Calculated properties

r²SCAN+D4 gives Y$_{2}$NF$_{2}$ (P-3m1, trigonal) a density of 5.49 g/cm³, an energy above competing phases of 97 meV/atom and a states at Fermi level of 0.24 per eV per atom.
r²SCAN+rVV10 predicts that InCd$_{2}$AsS$_{2}$ (Cmc2$_{1}$, orthorhombic) has a density of 5.07 g/cm³, an energy above competing phases of 33 meV/atom and a cohesive energy of 3.03 eV/atom.
DFT-r2SCAN predicts that WAlLaO$_{6}$ (P312, trigonal) has a density of 6.43 g/cm³, an energy above competing phases of 41 meV/atom and a cohesive energy of 6.69 eV/atom.
DFT-PBEsol gives GaScSi (Cmcm, orthorhombic) a density of 4.66 g/cm³, an energy above competing phases of 67 meV/atom and a states at Fermi level of 0.51 per eV per atom.
r²SCAN+rVV10 gives Ga$_{2}$MgTe$_{4}$ (I-4, tetragonal) a density of 5.01 g/cm³, an energy above competing phases of -5 meV/atom and a cohesive energy of 3.13 eV/atom.
DFT-r2SCAN gives CeCmO$_{4}$ (I4$_{1}$/amd, tetragonal) a density of 9.44 g/cm³, an energy above competing phases of 8 meV/atom and a cohesive energy of 6.55 eV/atom.
rev-vdW-DF2 predicts that SiAs$_{2}$Se$_{4}$ (P2/m, monoclinic) (NSP calculation) has a density of 4.46 g/cm³ and a states at Fermi level of 0.349 per eV per atom.
DFT-r2SCAN predicts that CdCa$_{3}$O$_{4}$ (R-3m, rhombohedral) has a density of 4.54 g/cm³, an energy above competing phases of 4 meV/atom and a cohesive energy of 5.07 eV/atom.
DFT-r2SCAN predicts that SrCa2Co3N3 (Pmmm) has a density of 4.58 g/cm³, an energy above competing phases of 5 meV/atom and a cohesive energy of 4.50 eV/atom.
DFT-r2SCAN predicts that TaSc$_{3}$O$_{7}$ (Cm, monoclinic) has a density of 4.94 g/cm³, an energy above competing phases of 87 meV/atom and a cohesive energy of 7.19 eV/atom.
DFT-r2SCAN predicts that GeSb$_{2}$Te (R3m, rhombohedral) has a density of 5.79 g/cm³ and a cohesive energy of 2.82 eV/atom.
DFT-r2SCAN gives Ir$_{5}$Tl$_{3}$Te$_{10}$ (C2/m, monoclinic) a density of 8.94 g/cm³, an energy above competing phases of 58 meV/atom, a cohesive energy of 3.87 eV/atom and a states at Fermi level of 0.26 per eV per atom.